1. tetragonal Zr₂Ba₃O₇ in I4/mmm, no. 139: DFT-PBE cell volume per atom 16.3 A^3/atom
2. orthorhombic NbTiZrN₃ in Imm2, no. 44, under biaxial strain of -0.8% in the (001) plane: DFT-PBEsol cell volume per atom 10.5 A^3/atom
3. FeCoNi2B2 in Fmm2, -1.2% uniaxial strain along [010]: DFT-PBEsol cell volume per atom 8.5 A^3/atom
4. tetragonal YFe₂Si₂ in I4/mmm, no. 139: SevenNet-l3i5 (machine-learned potential) cell volume per atom 15.0 A^3/atom